First-principles data

- MoTaV2S8 [#187], iodine substituting for sulfur (I_{S}) (site 4 of 4), on 1 of 24 sublattice sites: DFT (LDA) DOS near EF (about ±0.4 eV) 0.456 states/eV per atom, spin polarization near EF -13.57 %, net magnetic moment of the simulation cell (spin only) 4.273 μ_B, maximum local spin moment 0.772 μ_B
- Ca3V2O8 [C2/m]: DFT (r2SCAN) a 9.799 Å, b-axis length 5.506 Å, unit-cell edge length c 6.881 Å, density 3.442 g/cm^3, average distance from each atom to its closest neighbor 1.845 Å, β angle of the conventional unit cell 114.5 °; vs experiment: Ca3V2O8 (II, trigonal, R3c): density = 3.172 g/cm³
- Ca2SnSiO6 [C2/m]: B3LYP (remark: doubtful: the cell and its end members may not have kept one structure) mixing enthalpy with respect to Cmcm CaSnO3 and Cmcm CaSiO3 47.29 meV atom⁻¹
- Au3CuIn [Pmmn], (001) surface, 15.6 Å film: DFT-PBEsol specific surface energy 0.89 J/m²
- ordered TiI2.5Br0.5 [#38]: DFT (r2SCAN) (remark: doubtful: it includes the strain energy of another functional's geometry) E_f -1.20 eV/atom
- Sn3AgRh4Sr2 [#115], neutral rhodium vacancy (VRh) (site 1 of 3), 30-atom cell, chemical potentials of the pure elements: r²SCAN+SOC (remark: doubtful: it includes the strain energy of another functional's geometry) formation enthalpy 1.40 eV
- HfMnAs2 [#164], phosphorus substituting for arsenic (PAs) (next to 3 Hf and 3 Mn), on 1 of 16 sublattice sites: DFT (r2SCAN) energy of substitution -0.23 eV
- Nb4O5 [#137], iron substituting for niobium (FeNb), on 1 of 16 sublattice sites: DFT (r2SCAN) (remark: doubtful: the cells may be in different spin or electronic states, so their differences needn't come from the stated change) DOS near EF (about ±0.4 eV) 0.214 states/eV per atom
- La3RuSn [P21/m], (010) surface, 10.9 Å film: hybrid DFT (HSE06) calculated VBM–CBM gap 0.00 eV
- ordered Zn0.2Cd0.8Se0.4Te0.6 [#8]: DFT (r2SCAN) atomic volume 31.1 A^3/atom
- NiMg2Si [#194], (10-10) facet, 10.6 Å slab: v2-sregTM vacuum work function 3.53 eV
- Ag2RhSr4 [#12], (110) facet, 4.4 Å slab: DFT-PBEsol specific surface energy 0.62 J/m²